According to r2SCAN meta-GGA, Y5Ir4Cu [P4/mmm] has a R at λ = 450 nm of 34 %, a R at λ = 550 nm of 51 %, a R at λ = 633 nm of 66 % and a R at λ = 650 nm of 67 %.

According to r2SCAN meta-GGA, Rh₅Sn [C2/m] has a R at λ = 450 nm of 67 %, a R at λ = 550 nm of 71 %, a R at λ = 633 nm of 74 % and a R at λ = 650 nm of 74 %.